Calculated properties

Crystal & Space group & Case & Functional & Formation energy [eV/atom] \\
\hline
NaLiPb2F6 & R3, #146 & - & r2SCAN+rVV10 & -2.76 \\
CuSi4P3 & Amm2, #38 & - & r²SCAN & -0.19 \\
Au3In & Pmmn & no spin & GGA-PBE & -0.12 \\
Pt11In5 & P2/m, #10 & - & r²SCAN & -0.48 \\
Th(SeO3)2 & C2/c, #15 & - & r2SCAN+rVV10 & -1.99 \\
NbVBr2Cl2 & P2/c & - & r2SCAN+U+rVV10 & -1.10 \\
LiTaOCl4 & I-4, #82 & - & r2SCAN+rVV10 & -2.06 \\
Dy8Ge5C2 & I-4, #82 & - & r²SCAN & -0.85 \\